Computed values

Calculations on GaSb₃STe₅ (space group R3m, rhombohedral) with LDA yield a density of states within about 0.2 eV of the Fermi level of 0.159 states/eV per atom.
With PBE, we obtain for WTeSe₆ (space group R-3, rhombohedral) a volume of 25.5 Å³ per atom.
Calculations on PbZrO₂Se (space group P4/mmm, tetragonal) with PBE yield a volume of 19.5 Å³ per atom.
Calculations on Hf₃NbFe₈ (space group P3m1, trigonal) with PET-OMat-S (machine-learned potential) yield a lowest optical phonon at the zone centre (negative if imaginary) of 70.33 cm⁻¹.